Calculated properties

Au_Sn in Sn3BaO4 in #190 (1 of 12 replaced) was studied in HSE06, where its computed largest E_g near the Fermi energy equals 2.381 eV and its computed E_LUMO − E_HOMO equals 0.000 eV. Within r2SCAN, Se_As in ordered InP0.5As0.5 in #123 (1 of 8 replaced) is found to have a substitution energy of -1.23 eV. The (11-20) surface of CoIr3 in #166 (8.0 Å thick layer) was studied in LDA (remark: doubtful: it includes the strain energy of another functional's geometry), where its surface energy γ equals 3.38 J m⁻². Within PET-OMAD-S (machine-learned potential), neutral Rh_Mg in AlRh2Mg in #123 (32 atoms per supercell, pure elements as reference) is found to have a formation enthalpy of 1.78 eV.